Calculated properties

H-terminated Si<sub>0.5</sub>Ge<sub>0.5</sub>(100)-(2×1) with one H per dimer atom, etch step H2O2(g) → H2O (near the surface, with no covalent bond to it) + O (on the site's neighbour Si and a further Si), with the surface's Si-Si parted (the first reaction of H2O2 near the Ge-Si back bond of (*Ge)(*Si)(*SiH)GeH), near the site: one Si that starts bonded to Si at 2.34, Si at 2.36, Si at 2.39 and Ge at 2.40 Å, 1.22 nm² cell | HSE06-D3(BJ)//r2SCAN+rVV10 (remark: r2SCAN+rVV10 missed its lab check on barriers; another bond may react more easily; one random arrangement of the alloy) | activation barrier (from the adsorbed state) 1.14 eV | transition-state energy (relative to the separated reactants) 0.87 eV | reverse barrier 5.64 eV | overall barrier (largest rise from any state to a later one) 1.14 eV
β-ZrF4(100) with one added ZrF4 unit, reaction Zr(OH)* + F* + H2O(g) → Zr(OH)2* + HF(g) at the added Zr atom (originally bonded to 6 F), 1.54 nm² cell | rev-vdW-DF2//r2SCAN+rVV10 (remark: not checked against measurements) | reaction energy of the ligand's uptake 0.18 eV
aqueous In–As oxidation reaction between Br<sub>2</sub> and the In(OH)<sub>2</sub>(H<sub>2</sub>O)–AsH<sub>2</sub> molecular cluster model of InAs, 3 further explicit waters, etchant at 1 mol/L, multistep oxidation | ωB97M-V/SMD//B3LYP-D4 (remark: this method missed its lab check; no saddle was found, so a constrained structure stands in for it; includes the metal's uptake of water; the metal may hold too few waters) | Gibbs energy of the first transition state relative to the separated reactants (As-Br forms and Br-Br breaks, 25 °C) 4.7 kJ/mol
cubic indium monophosphide (F-43m), H_i at the 30° In-core Shockley partial, Burgers vector 1/6⟨112⟩, line along ⟨110⟩, glide plane (111), core structure: glide set, with its core atoms paired along the line, one defect per 16.7 Å of line | HSE06 on r2SCAN geometries (remark: the same calculation in r2SCAN missed its lab check in Si; includes the potential of a charged line, which depends on the cell) | binding energy to the dislocation (positive if they attract, charge +1) 1.23 eV
amorphous SiO<sub>2</sub> with 4.1 F/nm², etch step (*O)2SiF2 + F(g) → (*O)SiF3 + *O• (F• breaking the Si-O back bond, from the Si side), at a site where one Si atom starts bonded to F at 1.56, F at 1.58, O at 1.60, O at 1.61 Å, 1.45 nm² cell | rev-vdW-DF2//r2SCAN+rVV10 (remark: r2SCAN+rVV10 missed its lab check on barriers; one patch of a glass that a learned potential made; one site of one small amorphous model; semilocal DFT tends to lower or remove radicals' barriers; the surface is metastable, as it has a lower form) | activation barrier (from an intermediate) 0.20 eV | transition-state energy (relative to the separated reactants) -0.60 eV | reverse barrier (from an intermediate) 0.23 eV | overall barrier (largest rise from any state to a later one) 0.20 eV
gas-phase oxidative addition Ir(EtCp)(CO) + NH3 → IrH(EtCp)(NH2)(CO) | PW6B95-D3(BJ) on a saddle from the learned potential OrbMol-v2 (remark: not checked against measurements; DFT didn't confirm this saddle; strong spin-orbit coupling is left out) | transition-state electronic energy relative to the separated reactants (triplet path) 151.5 kJ/mol
wurtzite zinc monoxide (P6<sub>3</sub>mc), point defect Rh<sub>Zn</sub>, charge +2, spin 1/2, about Cs symmetry, nucleus: Zn with 4 O at 1.94 to 2.00 Å, 3.4 Å from the atom with the most spin, mean of 2 alike | PBEsol on HSE06 geometries (remark: the isotropic part lacks core polarization) | isotropic ⁶⁷Zn hyperfine coupling a 7.07 MHz | axial ⁶⁷Zn hyperfine coupling b (A∥ = a + 2b) 1.80 MHz
Ru(0001) (clean surface), surface Ru atom (bonded to H and 9 Ru; level with the adsorbate-free surface's top heavy atom) beside the adsorbed product of the step Ru(EtCp)2 → Ru(EtCp)* + EtCp*, coverage 0.99 per nm² | r2SCAN ΔSCF on r2SCAN+rVV10 geometries (remark: its lab check passed, but had no case like this; the product may have lower forms) | core-level Ru 3d5/2 binding energy (from the Fermi level, calibrated to one measured line) 279.76 eV | core-level Ru 3d5/2 binding-energy shift (relative to the substrate's own line) -0.24 eV | initial-state part of the Ru 3d5/2 shift (relative to the substrate's own line) -0.20 eV | final-state (screening) part of the Ru 3d5/2 shift (relative to the substrate's own line) -0.04 eV
amorphous indium gallium zinc oxide with an atomic ratio of In:Ga:Zn = 1:4:1, Ga atom (bonded to 4 O at 1.84 to 1.88 Å), defect-free, quenched sample 6 | r2SCAN with semicore states (remark: such values missed their lab check; a learned potential made the glass) | quadrupole coupling C_Q of ⁷¹Ga -10.3 MHz
cubic scandium trialuminide (Pm-3m), random substitution of aluminum by rhodium, 12.0 per 100 lattice sites, or 16% of the Al sites, atoms at rest, averaged over directions | LDA + Kubo-Greenwood on PBEsol geometries | residual resistivity 116 μΩ cm | residual resistivity per defect concentration 9.7 μΩ cm per % of sites
wurtzite gallium mononitride (P6<sub>3</sub>mc), Si<sub>Ga</sub>–V<sub>Ga</sub>, net spin 1 μB at charge -1 and 0 μB at charge -2 | DD-r2SCAN | mass-weighted displacement ΔQ between the charge states (-1/-2) 1.68 amu^½ Å | largest displacement of an atom between the charge states (-1/-2) 0.10 Å
amorphous oxide of In and Ga in the atomic ratio 1:1, O atom (bonded to 1 In and 2 Ga at 1.81 to 2.18 Å), defect-free, quenched sample 5 | r2SCAN with semicore states (remark: such values missed their lab check; a learned potential made the glass) | quadrupole coupling C_Q of ¹⁷O 4.58 MHz
Ni substituting for Al at the (112)[1-10] symmetric tilt grain boundary in θ-CuAl2, 1.21 solute atoms per nm² | LAK + Landauer transport (remark: the same calculation in r2SCAN missed its lab check on pure metals' clean boundaries; may include another fault beside the boundary; a lower structure may exist; may not be converged) | specific resistance added to the clean boundary's 0.114 fΩ m² | specific resistance 0.726 fΩ m² | mean electron reflection probability 41.4 % | Landauer conductance per area 0.5705 ×10¹⁵ S/m²
reaction SiH<sub>4</sub>* → SiH<sub>3</sub>* + H* on Si-terminated NbSi<sub>2</sub>(10-12) precovered with 7.8 CH<sub>3</sub>O per nm², 1.53 nm² cell | rev-vdW-DF2 (remark: this method missed its lab check on clean surfaces' barriers; the surface itself rearranges; the layer rearranges into a higher form than its reference, and a lower one may exist; no saddle was found on the path; it binds differently on the clean surface) | energy of the proposed path's top less that on the clean surface, both relative to the gas 1.19 eV
Ti_Ga substitutional defect at the 180° DW on (21-30) in wz-GaN, an IDB* with a kink every 2½ cells, whose step moves those kinks, charge +1, one defect per 87 Å² of wall | PBEsol on r2SCAN+rVV10 geometries (remark: not checked against measurements; uncorrected for its images' field, which can attract the wall) | binding energy to the wall (positive if they attract) 0.192 eV | size of its energy difference between the two domains 0.000 eV
cubic rhodium aluminide (Pm-3m), vacancy-mediated migration of cadmium, on Al's site, paired with a vacancy of Al | r2SCAN (remark: this method missed its lab check) | activation energy of diffusion at a fixed vacancy concentration 2.26 eV
beta-Si3N4 (P63/m), Hf on Si's site next to a vacancy of N, on the N site with 3 Si neighbours at a mean 1.73 Å, net spin 1 μB at charge +2 and 0 μB at charge +1 | HSE06 (remark: one charge is never the lowest (negative U)) | transition level above valence band (+2/+1) 0.13 eV | transition level below conduction band (+2/+1) 5.63 eV
single Br atom on a pristine freestanding 1H-WSe<sub>2</sub> monolayer | r2SCAN+rVV10 (remark: r2SCAN+rVV10 missed the one such barrier measured; bonds of the sheet break open; new bonds form within the sheet) | energy relative to the free atom (at the transition state for passing through) 7.00 eV | energy relative to ½ Br2 (at the transition state for passing through) 8.15 eV
an O vacancy with added N near the interface of SiO2 on GaN(1-100), 0.7 Å into the amorphous SiO2 from interface 1 | r2SCAN (remark: one site in one model; includes a wider rearrangement of the stack; not checked against measurements) | passivation reaction energy (negative if exothermic) exchanging atoms with N2 molecules (Fermi level at mid-gap of GaN) 0.20 eV | passivation reaction energy (negative if exothermic) from NH3, releasing 3/2 H2 (Fermi level at mid-gap of GaN) 1.19 eV
w-aluminium nitride, C<sub>N</sub>–Y<sub>Al</sub>, charge 0, spin 1/2, about C3v symmetry, nucleus: Al with 3 N at 1.88 to 1.89 Å and 1 C at 1.94 Å, 1.94 Å from the atom with the most spin, mean of 3 alike | DD-PBE0 on HSE06 geometries (remark: the isotropic part lacks core polarization) | isotropic ²⁷Al hyperfine coupling a -28.7 MHz | axial ²⁷Al hyperfine coupling b (A∥ = a + 2b) 1.34 MHz
hydroxylated (111) surface of bixbyite-type In<sub>2</sub>O<sub>3</sub>, bearing 3.4 bridging OH groups per square nanometre, reaction O-H* + InMe3 → O-InMe2* + CH4 (first ligand exchange), 1.78 nm² cell | rev-vdW-DF2//r2SCAN+rVV10 (remark: r2SCAN+rVV10 missed its lab check on barriers; the path ends above the lowest product, and the step's own rise may be far lower) | overall barrier (largest rise from any state to a later one, desorption included) 0.65 eV
amorphous In-Ga-Zn oxide (In:Ga:Zn = 2:1:3), O atom (bonded to 2 In and 2 Zn at 1.98 to 2.25 Å), defect-free, quenched sample 7 | LAK on r2SCAN geometries (remark: such values missed their lab check; a learned potential made the glass) | quadrupole coupling C_Q of ¹⁷O 2.18 MHz
amorphous oxide of Ga and Zn in the atomic ratio 1:1, Zn atom (bonded to 4 O; 3.83 Å from the defect) at an O vacancy holding one H (charge +1; as H on metal; the missing O was bonded to 2 Ga and 1 Zn; nearest metals Ga at 1.8 Å, Zn at 2.0 Å, Ga at 2.8 Å, Ga at 3.5 Å and Ga at 3.6 Å) | r2SCAN (remark: not checked against measurements; a learned potential made the glass; without the cell's charged background, about 0.2 eV higher per unit of positive charge; with the core hole its sign may differ) | initial-state Zn 1s binding-energy shift (relative to its element's mean in the defect-free film) -0.42 eV | initial-state Zn 1s binding-energy shift (relative to the same atom without the defect) -0.06 eV
amorphous indium gallium zinc oxide with an atomic ratio of In:Ga:Zn = 3:2:1, In atom (bonded to 5 O at 2.02 to 2.38 Å), defect-free, quenched sample 7 | LAK on r2SCAN geometries (remark: such values missed their lab check, which had only other elements; a learned potential made the glass) | quadrupole coupling C_Q of ¹¹⁵In 212 MHz
Mg on Hf's site near the interface of amorphous HfO2 on amorphous InGaZn4O7, 0.7 Å into the amorphous HfO2 from interface 1, at a site bonded to 5 O | r2SCAN (remark: one site in one model; involves a charge at which the stack's own anions bond to each other; the same calculation in HSE06 missed its lab check) | effective correlation energy U (charge 0) 0.32 eV
amorphous oxide of Ga and Zn in the atomic ratio 1:5, Zn atom (with a share of the trapped electrons; neighbours O at 2.03, 2.04 and 2.08 Å; nearest metal Ga at 2.48 Å; 2.61 Å from the defect) at interstitial H (charge -1; as a hydroxyl; nearest metals Zn at 2.4 Å, Zn at 2.5 Å, Zn at 2.5 Å, Zn at 2.6 Å and Ga at 2.8 Å) | r2SCAN (remark: a learned potential made the glass; metals trap two of the electrons, and in HSE06 such forms are almost never as stable as charge +1; includes a lasting rearrangement of the glass) | gain of s electrons in the atom's sphere (relative to the same atom without the defect) 0.05
CH<sub>2</sub>C(O)O(ads) → CHC(O)O(ads) + H(ads) on the Pt(111) surface | r2SCAN+rVV10//rev-vdW-DF2 (remark: not checked against measurements) | reaction energy (each species adsorbed separately) 0.01 eV
amorphous In-Ga oxide (In:Ga = 1:2), Ga atom (bonded to 4 O; 3.61 Å from the defect) at an O vacancy holding one H (charge -1; as H on metal; the missing O was bonded to 2 Ga; nearest metals Ga at 1.4 Å, Ga at 1.7 Å, Ga at 2.6 Å, In at 2.9 Å and In at 3.5 Å) | HSE06 on r2SCAN geometries (remark: such values missed their lab check; a learned potential made the glass; metals trap two of the electrons, and in HSE06 such forms are almost never as stable as charge +1) | quadrupole coupling C_Q of ⁷¹Ga 14.8 MHz
hexagonal lanthanum sesquioxide, sulfur hopping between interstitial positions, path: the lowest for long-range travel within one plane, charge +2 | HSE06 (remark: not checked against measurements) | migration barrier 1.32 eV
NH<sub>3</sub> adsorbate on NiAl(100), Al-terminated | rev-vdW-DF2 | zero-point energy change on adsorption 0.1 eV | net Bader charge on the adsorbate -0.10 e | work function change on adsorption (one adsorbate per 1.0 nm²) -0.66 eV | highest harmonic wavenumber of the adsorbate 3364 cm-1
2H-MoS2 (P63/mmc) with O on 6.25% of the S sites (2.3×10²¹ cm⁻³), bulk layered crystal, periodic array of neutral dopants, at the undoped r2SCAN+rVV10 lattice, no spin-orbit coupling | HSE06 on r2SCAN+rVV10 geometries (remark: not checked against measurements) | energy of the conduction valley at K relative to the band edge (undoped host) 0.003 eV | change on doping in the energy of the conduction valley at K relative to the band edge -0.221 eV
the aqueous cleavage of the Si-Si bond of Si(OH)3-Si(SiH3)3 (a cluster model of silicon) by HF2⁻, 3 further explicit waters, etchant at 1 mol/L, associative path | ωB97M-V/SMD//B3LYP-D4 (remark: this method missed its lab check) | Gibbs energy barrier at 25 °C (largest rise from the reactants or any minimum reached first) 41.8 kJ/mol | log10 of the Eyring rate per bond in s⁻¹ (25 °C, 1 mol/L of etchant) 5.5 | log10 of the second-order Eyring rate constant per bond in L mol⁻¹ s⁻¹ (25 °C, dilute limit) 5.5